First-principles data

Task: estimate the transition-state theory on optB88-vdW//r²SCAN+rVV10 result for the reaction [C6H3N3]H* + RuO4 → [C6H3N3]ORuO2(OH)* at a full inhibitor layer of benzotriazole (bound by benzotriazole + NH2* → C6H4N3* + NH3; 3.4 per nm²), less one molecule per cell, on amorphous Si₃N₄ with surface densities of 4.3 NH₂ and 4.3 NH per nm² (1.16 nm² supercell, gas pressure 10 Pa) (remark: not checked against measurements; its edge-sharing tetrahedra may be unusually reactive; one patch of a glass that a learned potential made; the slab has a lower form; with estimated vibrations).
Answer: log10 of the net rate per site in s⁻¹, ignoring competing reactions (150 °C) -3.6, log10 of the net rate per site in s⁻¹, ignoring competing reactions (250 °C) -2.8 and log10 of the net rate per site in s⁻¹, ignoring competing reactions (350 °C) -2.5

Q: What does HSE06 (partly with r²SCAN force constants) + T-matrix and Boltzmann transport give for Li on Si's site in diamond cubic Si (Fd-3m) (charge -1, 2 unpaired electrons, no free-carrier scattering, 1e20 defects/cm³) (remark: the same calculation in r2SCAN missed its lab check on dopants that give free carriers; leaves out scattering by the defect's spin or reorientation; rough, as its electronic state depends on the k-points; rough, as an atom is too loosely held to be harmonic)?
A: The lattice thermal conductivity at 200 K is 47.0 W/(m K), the lattice thermal conductivity at 400 K is 35.3 W/(m K) and the lattice thermal conductivity at 600 K is 28.1 W/(m K).

Task: estimate the rev-vdW-DF2 result for GaCl₃ adsorbed on the bare (111) facet of Cu (coverage 1.14 per nm², reacted: split into GaCl (on Cu) and 2 × Cl (on Cu), 2 Ga-Cl bonds opened) (remark: the same calculation in r2SCAN+rVV10 missed its lab check; counts from the monomer, though the vapour can be largely dimers).
Answer: reactive adsorption energy from the gas (negative if exothermic) -2.14 eV

Task: estimate the LDA + Landauer transport result for Co at the Σ11 STGB (boundary plane (113), tilt axis [1-10]) in fcc Ir (substitutional at Ir site, 1.17 solute atoms/nm²) (remark: the same calculation in r2SCAN missed its lab check on pure metals' clean boundaries; what a magnetic solute adds depends strongly on the functional; may not be converged).
Answer: specific resistance of one spin channel alone (spin up) 0.623 fΩ m² and specific resistance of one spin channel alone (spin down) 0.571 fΩ m²

Task: estimate the DFT (r2SCAN) result for Sn on In's site in InGaZnO4 (P2/m) (Ga and Zn ordered in rows, charge +1, on the In site with 6 O at 2.17 to 2.23 Å, atom: In with 6 O at 2.15 to 2.21 Å, 3.3 Å from the defect).
Answer: Bader charge of In (ground state) 1.94 e and change in the Bader charge of In (from the perfect crystal) 0.00 e

Task: estimate the transition-state theory on ωB97M-V//r²SCAN+rVV10 result for the reaction O-H* + HfCl4 → O-HfCl3* + HCl at a full inhibitor layer of butanethiol (bound by BuSH + OH* → C4H9S* + H2O; 3.3 per nm²), less one molecule per cell, on amorphous HfO₂ surface with an OH density of 6.7 nm⁻² (1.19 nm² supercell, gas pressure 10 Pa) (remark: not checked against measurements; an unconfirmed saddle; one patch of a glass that a learned potential made; the separated products may be too high; with estimated vibrations).
Answer: log10 of the net rate per site in s⁻¹, ignoring competing reactions (150 °C) 2.4, log10 of the net rate per site in s⁻¹, ignoring competing reactions (250 °C) 3.9 and log10 of the net rate per site in s⁻¹, ignoring competing reactions (350 °C) 4.1

Q: What does PBEsol (partly with r²SCAN force constants) + T-matrix give for manganese on a lattice site in cubic diamond (carbon) (charge -1) (remark: not checked against measurements; from a small supercell, whose images affect the defect strongly)?
A: The resonant phonon-scattering frequency is 8.3 THz.

Task: estimate the RPBE result for a Cu adatom on Pd(110) (remark: the same calculation in r2SCAN+rVV10 missed its lab check on metal adatoms; the slab's magnetism may be an artefact).
Answer: adsorption energy from the free atom (negative if bound) -2.991 eV

Task: estimate the PBEsol on r²SCAN+rVV10 geometries result for perovskite-phase SrTiO₃ with 1 aluminum and 1 tantalum co-substituted for titanium in every 8 formula units (lowest-energy configuration found, zero stress, space group Pm, pseudocubic axes with a ≤ b ≤ c) (remark: not checked against measurements).
Answer: mean Born effective charge of Sr along a 2.54 e, mean Born effective charge of Sr along b 2.54 e, mean Born effective charge of Sr along c 2.59 e, mean Born effective charge of Ti along a 6.69 e, mean Born effective charge of Ti along b 6.69 e and mean Born effective charge of Ti along c 7.23 e

Task: estimate the PBEsol on r²SCAN geometries result for tantalum interstitial in amorphous TaB₂ (geometry-optimized from the largest cavities, site average) (remark: the same calculation in r2SCAN missed its lab check; a learned potential made the glass; single hops understate the barrier to diffusion).
Answer: barrier of the easiest single hop 3.15 eV and solution energy at the easiest hop's saddle (against bulk Ta) 2.86 eV

Q: What does PBEsol on HSE06 geometries give for Fe on Ga's site next to a vacancy of Ga in wurtzite GaN (P63mc) (charge -2, spin 3, about C1 symmetry, nucleus: Ga with 4 N at 1.92 to 1.96 Å, 4.5 Å from the atom with the most spin) (remark: not a gapped ground state in this method; the isotropic part lacks core polarization)?
A: The isotropic ⁶⁹Ga hyperfine coupling a is -12.7 MHz and the axial ⁶⁹Ga hyperfine coupling b (A∥ = a + 2b) is -0.24 MHz.

Q: What does optB88-vdW on rev-vdW-DF2 geometries give for an ordered monolayer of the phosphonic acid C12H27O3P (R-PO(OH)2 → RPO3H* + ½ H2, R = dodecyl) on clean Co(0001) single-crystal surface (4.76 × 10¹⁴ molecules/cm², 1 per cell) (remark: this kind of calculation missed its lab check; such changes were mostly too negative; noisy by about 0.05 eV)?
A: The change in work function on coating is -1.55 eV.

Q: What does DFT (r2SCAN) give for Ag-for-Ru substitution at the Σ5 (310)[001] symmetric tilt grain boundary in RuAl of CsCl type (X_Ru substitutional at the GB, distance to GB plane 3.2 Å, one X atom per 0.84 nm²) (remark: not checked against measurements)?
A: The segregation energy from a substitutional site in bulk RuAl (negative if bound) is 0.25 eV.

Task: estimate the DFT (r2SCAN) result for a Ga atom (with a share of the trapped electrons; neighbours O at 1.89, 1.97 and 2.01 Å; nearest metal Zn at 2.45 Å; 1.55 Å from the defect) at an O vacancy (charge 0; the missing O was bonded to 1 Ga and 3 Zn; nearest metals Zn at 1.5 Å, Ga at 1.6 Å, Zn at 2.2 Å, Zn at 2.6 Å and Zn at 2.8 Å) in In-Ga-Zn oxide (amorphous, 1:1:4 metal atomic ratio) (remark: such values missed their lab check; a learned potential made the glass; includes a lasting rearrangement of the glass).
Answer: quadrupole coupling C_Q of ⁷¹Ga -33.2 MHz and field-gradient asymmetry η 0.50

Task: estimate the ωB97M-V/C-PCM//B3LYP-D4 result for the reaction of OH⁻(aq) with the low-k SiOCH model cluster Si(CH₃)(OH)₂-OSiH₃ that cleaves the Si–O bond (3 extra explicit H2O, [etchant] = 1 M, associative pathway) (remark: this method missed its lab check).
Answer: Gibbs energy barrier at 25 °C (largest rise from the reactants or any minimum reached first) 57.1 kJ/mol and log10 of the Eyring rate per bond in s⁻¹ (25 °C, 1 mol/L of etchant) 2.8

Q: What does DFT (PBEsol) give for interstitial oxygen at the commensurate interface between Al₃Sc(111) and the titanium-terminated TiN(111) surface (A = 0.87 nm² per solute, coincidence lattice of 1:4 surface meshes, azimuthal rotation 0°, TiN strained by -3.4% and -3.4%) (remark: the same calculation in r2SCAN missed its lab check; an idealized interface, with no sites tried inside the TiN; the conductor would break within itself first)?
A: The Rice-Wang change in the work of separation per solute atom (negative if embrittling) (solute on the Al3Sc fracture surface) is -1.15 eV.